Q: What does r2SCAN with HSE06 band edges give for the Mg$_{\mathrm{Lu}}$ defect in zircon-type LuO$_{4}$V (under the most favorable growth conditions for the defect) (remark: further charges may be stable)?
A: The defect formation energy at the valence band maximum (q = +1) is 2.62 eV, the defect formation energy at the valence band maximum (q = 0) is 2.54 eV and the defect formation energy at the valence band maximum (q = -1) is 3.50 eV.

Q: What does hybrid DFT (HSE06) give for a nearest-neighbor F$_{\mathrm{i}}$–Al$_{\mathrm{Ga}}$ pair in monoclinic InGaZnO$_{4}$ (indium gallium zinc oxide) [P2/m] (alloy in an ordered configuration) (remark: Al_Ga–F_i(+1) can rearrange into a lower defect; Al_Ga–F_i can rearrange into a lower defect)?
A: The total spin moment for q = +1 is 2 μ_B.

Task: estimate the DFT (r2SCAN) result for a (001)-oriented surface of monoclinic Sc$_{5}$S$_{7}$ (scandium sulfide) [C2/m] (terminated by S over Sc).
Answer: mean surface energy γ 0.54 J/m^2 and mean direction-averaged surface stress (tensile positive) -0.6 N/m

Task: estimate the r2SCAN+rVV10 with HSE06 band edges result for interstitial Se in HgZn3Se4 [Pmn21] (in the growth that favours it most).
Answer: defect formation energy at the valence band maximum (q = +2) 1.44 eV, defect formation energy at the valence band maximum (q = +1) 1.34 eV, defect formation energy at the valence band maximum (q = 0) 1.69 eV and defect formation energy at the valence band maximum (q = -1) 4.34 eV

Task: estimate the r2SCAN+rVV10 with HSE06 band edges result for the I$_{\mathrm{Se}}$ defect in rhombohedral Ga$_{7}$Se$_{10}$ (gallium selenide) [R32] (Wyckoff position 9d at (0.59, 0, 0), chemical potential limit that minimizes the defect formation energy) (remark: further charges may be stable).
Answer: defect formation energy at the valence band maximum (q = +1) -0.20 eV, defect formation energy at the valence band maximum (q = 0) 1.78 eV and defect formation energy at the valence band maximum (q = -1) 3.64 eV

Task: estimate the DFT (r2SCAN) result for a (001)-oriented surface of monoclinic K$_{2}$PaF$_{7}$ (potassium protactinium fluoride) [C2/c] (terminated by half a plane of F over half a plane of F and F).
Answer: surface formation energy 0.3 J/m^2

Task: estimate the DFT (r2SCAN) result for the (100) surface of CePt4In [F-43m] (ending in half a plane of Ce over 2 Pt).
Answer: shift of the outer Ce atoms toward the vacuum, relative to the slab midplane -0.38 angstrom

Q: What does r2SCAN+rVV10 with HSE06 band edges give for Mn on Zn's site in ZnBr2 [I41/acd] (remark: further charges may be stable)?
A: The charge-state transition level (0/+1) referenced to the VBM is 0.31 eV, the charge-state transition level (0/+1) under the CBM is 4.20 eV, the charge-state transition level (−2/0) referenced to the VBM is 4.44 eV and the charge-state transition level (−2/0) under the CBM is 0.08 eV.

Q: What does DFT (r2SCAN) give for the (0001) surface of Zr5AlPb3 [P63/mcm] (ending in half a plane of Zr2Al over Zr3Pb3)?
A: The surface formation energy is 1.5 J/m^2.

Task: estimate the DFT (r2SCAN) result for a (101)-oriented surface of tetragonal Mg-Ta-Ir compound MgTaIr$_{2}$ [I4/mmm] (terminated by Mg over Ir and, on the other side, terminated by Ir over Ta).
Answer: mean surface energy γ 2.42 J/m^2 and mean direction-averaged surface stress (tensile positive) 3.4 N/m

Task: estimate the r2SCAN with HSE06 band edges result for the Tb$_{\mathrm{Na}}$ defect in rhombohedral ClF$_{6}$Na$_{3}$Sn$_{2}$ [R$\bar{3}$c] (12c site at fractional coordinates (0, 0, 0.18), growth optimized for forming this defect) (remark: further charges may be stable).
Answer: formation energy with the Fermi level at midgap 1.49 eV

Task: estimate the DFT (r2SCAN) result for a (11$\bar{1}$)-oriented surface of dolerophanite (Cu$_{2}$O$_{5}$S) (terminated by half a plane of Cu over O, O, S and CuO$_{2}$).
Answer: surface formation energy 0.5 J/m^2

Q: What does DFT (r2SCAN) give for a (001)-oriented surface of L10 NiPt (terminated by Ni over Pt and, on the other side, terminated by Pt over Ni)?
A: The mean surface energy γ is 2.30 J/m^2 and the mean direction-averaged surface stress (tensile positive) is 2.3 N/m.

Task: estimate the DFT (r2SCAN) result for a (11$\bar{1}$)-oriented surface of monoclinic PdAu$_{2}$F$_{8}$ (palladium gold fluoride) [P2$_{1}$/c] (terminated by half a plane of F over F (out of AuF), Au (out of AuF), half a plane of F and F).
Answer: sphere-integrated magnetisation of the outermost palladium atoms 1.35 μ_B

Q: What does hybrid DFT (HSE06) give for a (110)-oriented surface of brownmillerite-type GaMnO$_{5}$Sr$_{2}$ (terminated by half a plane of Mn over SrO, from the bulk band edges)?
A: The EA is 2.1 eV.

Q: What does DFT (r2SCAN) give for a dilute S solute in NbP [I41md] (remark: it replaces P)?
A: The dissolution enthalpy under solute-saturated conditions is -0.04 eV and the volume change of the host lattice is -0.8 Å³ per solute atom.